Computed values

When BeZnSnGeP4 in I-4, No. 82 (+1.5% shear strain between [001] and [110]) is calculated with SevenNet-0+D3(BJ) (machine-learned potential), the energy relative to the unstrained structure is 0.455 meV per atom and the shear stress is 0.508 GPa.
When BaCuF4 in Cmc21 (-2% uniaxial strain along [100]) is calculated with PET-OMat-S (machine-learned potential), the energy relative to the unstrained structure is 0.472 meV per atom and the uniaxial tensile stress (negative in compression) is -0.483 GPa.
When Sc2YInO6 in R3, No. 146 (+1% biaxial strain in the (0001) plane) is calculated with r2SCAN, the energy relative to the unstrained structure is 2.487 meV per atom and the avg. in-plane stress (+ = tension) is 3.388 GPa.
When Co3NiSi8 in I4/mmm (+2% biaxial strain in the (001) plane) is calculated with GFN1-xTB (tight binding), the energy relative to the unstrained structure is 5.352 meV per atom and the avg. in-plane stress (+ = tension) is 2.979 GPa.
When Co3NiCu2 in Cm, No. 8 (-1% uniaxial strain along [010]) is calculated with MACE-MPA-0 (machine-learned potential), the energy relative to the unstrained structure is 0.883 meV per atom and the uniaxial tensile stress (negative in compression) is -2.546 GPa.
We ran PET-OMat-S (machine-learned potential) on TiCoSi in P-62m (-3% biaxial strain in the (0001) plane) and found that its energy relative to the unstrained structure is 20.31 meV per atom and its avg. in-plane stress (+ = tension) is -8.938 GPa.
When GeSi5 in I-4m2 (-0.75% biaxial strain in the (001) plane) is calculated with PBE, the energy relative to the unstrained structure is 1.212 meV per atom and the avg. in-plane stress (+ = tension) is -1.228 GPa.
We ran rigid-ion Morse (force field) on Sn3GeO8 in Immm (+2.25% shear strain between [010] and [100]) and found that its energy relative to the unstrained structure is 2.820 meV per atom and its shear stress is 3.551 GPa.